crystal	case	theory	remark	distance between the top and bottom atomic planes [Å]	2D electric polarization along the upward surface normal [pC/m]	voltage of the top-side vacuum with respect to the bottom-side vacuum [V]
AgBiP2Se6 monolayer with the CuInP2S6 prototype structure	upward-pointing dipole, relaxed from a polar starting structure	r2SCAN+rVV10	not checked against measurements	3.58	0.690	0.078